First-principles data

With r²SCAN, we obtain for tetragonal VRuIrZn in P4/nmm, #129 a bulk modulus K of 263 GPa.
Calculations on monoclinic TaVW4C3 in Cm, #8 with r²SCAN yield a bulk modulus K of 327 GPa.